Simulation summary

## Sc<sub>2</sub>Ru<sub>3</sub>Ni in R-3m
DFT-PBEsol results
elastic tensor component C<sub>33</sub>: 313.9 GPa
elastic tensor component C<sub>44</sub>: 69.07 GPa
Drude ħω_p (rms average over x, y and z): 3.497 eV
Drude ħω_p (ab-plane component): 4.087 eV
intraband plasma energy for polarisation parallel to the c axis: 1.814 eV
⟨ρλ⟩ (orientational average): 16.22 10⁻¹⁶ Ω m²

## BaMg6Al2 in P4/mmm
DFT-PBEsol results
elastic tensor component C<sub>33</sub>: 53.05 GPa
elastic tensor component C<sub>44</sub>: 35.96 GPa
Poisson's ratio (Hill): 0.224
longitudinal sound velocity v<sub>l</sub> (polycrystalline): 5.387 km s⁻¹
shear sound speed (polycrystalline): 3.213 km s⁻¹
elastic Debye temperature θ<sub>D</sub>: 363.5 K